First-principles data

amorphous In-Ga-Zn oxide (In:Ga:Zn = 2:1:2), O atom (bonded to 1 In, 1 Ga and 2 Zn; 2.92 Å from the defect) at an O vacancy holding one H (charge -1; as H on metal; the missing O was bonded to 3 In and 1 Zn; nearest metals In at 1.8 Å, In at 2.2 Å, Zn at 2.2 Å, In at 2.3 Å and Zn at 3.7 Å)
functional: r²SCAN
remark: not checked against measurements; a learned potential made the glass; it may ionize in a larger cell; metals trap two of the electrons, and in HSE06 such forms are almost never as stable as charge +1; without the cell's charged background, about 0.2 eV higher per unit of positive charge; with the core hole its sign may differ
initial-state O 1s core-level binding energy shift relative to the O average in the defect-free film: 0.29 eV
O 1s BE shift (initial state only, same atom, defective minus pristine): -0.14 eV

amorphous indium gallium oxide with an atomic In:Ga ratio of 1:5, O atom (bonded to 1 In and 2 Ga; 2.55 Å from the defect) at an O vacancy with one H 2.2 Å away (charge -1; as H on metal; the missing O was bonded to 3 Ga; the metals nearest to the vacant site are Ga at 1.5 Å, Ga at 1.6 Å, Ga at 2.2 Å, In at 3.2 Å and Ga at 3.4 Å)
functional: r²SCAN
remark: not checked against measurements; a learned potential made the glass; metals trap two of the electrons, and in HSE06 such forms are almost never as stable as charge +1; without the cell's charged background, about 0.2 eV higher per unit of positive charge; with the core hole its sign may differ
initial-state O 1s core-level binding energy shift relative to the O average in the defect-free film: -0.28 eV
O 1s BE shift (initial state only, same atom, defective minus pristine): -0.30 eV

non-crystalline In–Ga–Zn oxide with [In]:[Ga]:[Zn] = 2:3:1, O atom (bonded to 1 In and 2 Ga; to 2 In and 1 Ga without the defect; 1.83 Å from the defect) at interstitial H (charge -1; as a hydroxyl; nearest metals Ga at 2.4 Å, Zn at 2.6 Å, In at 2.8 Å, Ga at 3.0 Å and Ga at 3.1 Å)
functional: r²SCAN
remark: not checked against measurements; a learned potential made the glass; metals trap two of the electrons, and in HSE06 such forms are almost never as stable as charge +1; includes a lasting rearrangement of the glass; without the cell's charged background, about 0.2 eV higher per unit of positive charge; with the core hole its sign may differ
initial-state O 1s core-level binding energy shift relative to the O average in the defect-free film: 0.06 eV
O 1s BE shift (initial state only, same atom, defective minus pristine): 0.49 eV

non-crystalline In–Ga–Zn oxide with [In]:[Ga]:[Zn] = 1:3:6, O atom (bonded to 1 Ga and 3 Zn; 2.86 Å from the defect) at an O vacancy holding one H (charge -1; as H on metal; the missing O was bonded to 1 Ga and 2 Zn; nearest metals Ga at 1.8 Å, Zn at 1.9 Å, Zn at 2.5 Å, Ga at 2.9 Å and Zn at 3.4 Å)
functional: r²SCAN
remark: not checked against measurements; a learned potential made the glass; it may ionize in a larger cell; metals trap two of the electrons, and in HSE06 such forms are almost never as stable as charge +1; without the cell's charged background, about 0.2 eV higher per unit of positive charge; with the core hole its sign may differ
initial-state O 1s core-level binding energy shift relative to the O average in the defect-free film: 0.27 eV
O 1s BE shift (initial state only, same atom, defective minus pristine): 0.24 eV

amorphous Ga-Zn oxide (Ga:Zn = 2:1), O atom (bonded to 2 Ga and 1 Zn; 3.83 Å from the defect) at interstitial H (charge -1; as H on metal; nearest metals Zn at 1.6 Å, Ga at 1.9 Å, Ga at 2.9 Å, Ga at 2.9 Å and Ga at 3.0 Å)
functional: r²SCAN
remark: not checked against measurements; a learned potential made the glass; usually not the lowest form at this charge; without the cell's charged background, about 0.2 eV higher per unit of positive charge; with the core hole its sign may differ
initial-state O 1s core-level binding energy shift relative to the O average in the defect-free film: -0.48 eV
O 1s BE shift (initial state only, same atom, defective minus pristine): -0.12 eV

amorphous In-Ga-Zn oxide (In:Ga:Zn = 2:1:3), O atom (bonded to 2 In, 1 Ga and 1 Zn; 2.62 Å from the defect) at interstitial H (charge -1; as a hydroxyl; nearest metals Zn at 2.6 Å, Zn at 2.6 Å, In at 2.6 Å, In at 2.8 Å and In at 2.8 Å)
functional: r²SCAN
remark: not checked against measurements; a learned potential made the glass; it may ionize in a larger cell; metals trap two of the electrons, and in HSE06 such forms are almost never as stable as charge +1; includes a lasting rearrangement of the glass; without the cell's charged background, about 0.2 eV higher per unit of positive charge; with the core hole its sign may differ
initial-state O 1s core-level binding energy shift relative to the O average in the defect-free film: 0.36 eV
O 1s BE shift (initial state only, same atom, defective minus pristine): -0.15 eV

amorphous Ga2O3, O atom (bonded to 3 Ga; 3.04 Å from the defect) at an O vacancy (charge +2; the missing O was bonded to 3 Ga; nearest metals Ga at 2.1 Å, Ga at 2.2 Å, Ga at 3.0 Å, Ga at 3.1 Å and Ga at 3.3 Å)
functional: r²SCAN
remark: not checked against measurements; a learned potential made the glass; without the cell's charged background, about 0.2 eV higher per unit of positive charge; with the core hole its sign may differ
initial-state O 1s core-level binding energy shift relative to the O average in the defect-free film: -0.27 eV
O 1s BE shift (initial state only, same atom, defective minus pristine): 0.34 eV

amorphous gallium zinc oxide with an atomic Ga:Zn ratio of 5:1, O atom (bonded to 2 Ga and 1 Zn; 3.59 Å from the defect) at interstitial H (charge +1; as a hydroxyl; nearest metals Ga at 2.3 Å, Ga at 2.5 Å, Zn at 2.6 Å, Ga at 2.6 Å and Zn at 3.1 Å)
functional: r²SCAN
remark: not checked against measurements; a learned potential made the glass; without the cell's charged background, about 0.2 eV higher per unit of positive charge; with the core hole its sign may differ
initial-state O 1s core-level binding energy shift relative to the O average in the defect-free film: -0.09 eV
O 1s BE shift (initial state only, same atom, defective minus pristine): 0.24 eV

non-crystalline In–Ga–Zn oxide with [In]:[Ga]:[Zn] = 1:4:1, O atom (bonded to 3 Ga; 2.81 Å from the defect) at an O vacancy (charge +2; the missing O was bonded to 1 In and 2 Ga; nearest metals Ga at 2.1 Å, In at 2.1 Å, Ga at 2.6 Å, Ga at 3.0 Å and In at 3.5 Å)
functional: r²SCAN
remark: not checked against measurements; a learned potential made the glass; without the cell's charged background, about 0.2 eV higher per unit of positive charge; with the core hole its sign may differ
initial-state O 1s core-level binding energy shift relative to the O average in the defect-free film: -0.04 eV
O 1s BE shift (initial state only, same atom, defective minus pristine): 0.16 eV

amorphous indium zinc oxide with an atomic In:Zn ratio of 2:1, O atom (bonded to 1 In and 2 Zn; to 2 In and 2 Zn without the defect; 3.45 Å from the defect) at an O vacancy with one H 3.7 Å away (charge -1; as H on metal; the missing O was bonded to 1 In and 2 Zn; the metals nearest to the vacant site are Zn at 1.7 Å, In at 1.8 Å, Zn at 1.8 Å, Zn at 3.0 Å and In at 3.4 Å)
functional: r²SCAN
remark: not checked against measurements; a learned potential made the glass; it may ionize in a larger cell; metals trap two of the electrons, and in HSE06 such forms are almost never as stable as charge +1; without the cell's charged background, about 0.2 eV higher per unit of positive charge; with the core hole its sign may differ
initial-state O 1s core-level binding energy shift relative to the O average in the defect-free film: -0.36 eV
O 1s BE shift (initial state only, same atom, defective minus pristine): -0.13 eV

amorphous InGaZnO4, O atom (bonded to 1 Ga and 3 Zn; 3.43 Å from the defect) at an O vacancy with one H 3.4 Å away (charge -1; as H on metal; the missing O was bonded to 3 In and 1 Ga; the metals nearest to the vacant site are Ga at 1.5 Å, Zn at 1.9 Å, Ga at 2.2 Å, Zn at 3.2 Å and Ga at 3.3 Å)
functional: r²SCAN
remark: not checked against measurements; a learned potential made the glass; metals trap two of the electrons, and in HSE06 such forms are almost never as stable as charge +1; without the cell's charged background, about 0.2 eV higher per unit of positive charge; with the core hole its sign may differ
initial-state O 1s core-level binding energy shift relative to the O average in the defect-free film: -0.30 eV
O 1s BE shift (initial state only, same atom, defective minus pristine): -0.26 eV

amorphous indium zinc oxide with an atomic In:Zn ratio of 1:5, O atom (bonded to 4 Zn; 3.78 Å from the defect) at an O vacancy holding one H (charge +1; as H on metal; the missing O was bonded to 2 In and 2 Zn; nearest metals Zn at 1.9 Å, In at 2.2 Å, In at 2.4 Å, Zn at 2.7 Å and Zn at 3.6 Å)
functional: r²SCAN
remark: not checked against measurements; a learned potential made the glass; without the cell's charged background, about 0.2 eV higher per unit of positive charge; with the core hole its sign may differ
initial-state O 1s core-level binding energy shift relative to the O average in the defect-free film: 0.01 eV
O 1s BE shift (initial state only, same atom, defective minus pristine): 0.04 eV

amorphous indium gallium oxide with an atomic In:Ga ratio of 1:2, O atom (bonded to 1 In and 2 Ga; 3.85 Å from the defect) at an O vacancy (charge +2; the missing O was bonded to 1 In and 2 Ga; nearest metals Ga at 1.7 Å, Ga at 2.0 Å, In at 2.5 Å, Ga at 3.0 Å and Ga at 3.0 Å)
functional: r²SCAN
remark: not checked against measurements; a learned potential made the glass; without the cell's charged background, about 0.2 eV higher per unit of positive charge; with the core hole its sign may differ
initial-state O 1s core-level binding energy shift relative to the O average in the defect-free film: -0.68 eV
O 1s BE shift (initial state only, same atom, defective minus pristine): -0.12 eV

amorphous In-Zn oxide (In:Zn = 1:2), O atom (bonded to 4 Zn; 3.76 Å from the defect) at an O vacancy holding two H (charge 0; as two H on metals; the missing O was bonded to 1 In and 3 Zn; nearest metals Zn at 1.8 Å, In at 1.8 Å, Zn at 2.2 Å, Zn at 2.7 Å and In at 3.2 Å)
functional: r²SCAN
remark: not checked against measurements; a learned potential made the glass; with the core hole its sign may differ
initial-state O 1s core-level binding energy shift relative to the O average in the defect-free film: -0.16 eV
O 1s BE shift (initial state only, same atom, defective minus pristine): 0.10 eV

amorphous In-Ga-Zn oxide (In:Ga:Zn = 3:1:1), O atom (bonded to 2 In and 1 Ga; 3.18 Å from the defect) at interstitial H (charge -1; as a hydroxyl; nearest metals Ga at 2.6 Å, Ga at 2.7 Å, In at 2.7 Å, In at 2.8 Å and In at 3.2 Å)
functional: r²SCAN
remark: not checked against measurements; a learned potential made the glass; metals trap two of the electrons, and in HSE06 such forms are almost never as stable as charge +1; without the cell's charged background, about 0.2 eV higher per unit of positive charge; with the core hole its sign may differ
initial-state O 1s core-level binding energy shift relative to the O average in the defect-free film: -0.09 eV
O 1s BE shift (initial state only, same atom, defective minus pristine): 0.03 eV

amorphous In-Ga oxide (In:Ga = 3:1), O atom (bonded to 4 In; 3.02 Å from the defect) at an O vacancy holding one H (charge +1; as H on metal; the missing O was bonded to 4 In; nearest metals In at 2.2 Å, In at 2.4 Å, In at 2.6 Å, In at 2.7 Å and Ga at 2.9 Å)
functional: r²SCAN
remark: not checked against measurements; a learned potential made the glass; without the cell's charged background, about 0.2 eV higher per unit of positive charge; with the core hole its sign may differ
initial-state O 1s core-level binding energy shift relative to the O average in the defect-free film: 0.14 eV
O 1s BE shift (initial state only, same atom, defective minus pristine): 0.00 eV

amorphous gallium zinc oxide with an atomic Ga:Zn ratio of 1:1, O atom (neighbours Ga at 1.89 Å (which has 4 O), Ga at 1.97 Å (4 O), Zn at 1.97 Å (4 O), Zn at 2.29 Å (4 O); 2.53 Å from the defect) at an O vacancy holding one H (charge +1; as H on metal; the missing O was bonded to 1 Ga and 3 Zn; nearest metals Zn at 1.7 Å, Zn at 2.0 Å, Ga at 2.1 Å, Zn at 2.9 Å and Ga at 3.4 Å)
functional: r²SCAN
remark: not checked against measurements; a learned potential made the glass; without the cell's charged background, about 0.2 eV higher per unit of positive charge; with the core hole its sign may differ
initial-state O 1s core-level binding energy shift relative to the O average in the defect-free film: 0.05 eV
O 1s BE shift (initial state only, same atom, defective minus pristine): 0.41 eV